DFT results

An O atom (bonded to 2 In, 1 Ga and 1 Zn; 3.21 Å from the defect) at an O vacancy holding two H (charge +2; as one H on metal and a hydroxyl; the missing O was bonded to 1 In, 1 Ga and 1 Zn; nearest metals In at 2.0 Å, Ga at 2.0 Å, Zn at 2.5 Å, Zn at 2.9 Å and Ga at 2.9 Å) in amorphous InGaZnO₄ cooled from the melt at 3 K/ps was studied in r²SCAN (remark: not checked against measurements; a learned potential made the glass; without the cell's charged background, about 0.2 eV higher per unit of positive charge; with the core hole its sign may differ), where its initial-state O 1s binding-energy shift (relative to its element's mean in the defect-free film) equals 0.15 eV and its initial-state O 1s binding-energy shift (relative to the same atom without the defect) equals 0.22 eV.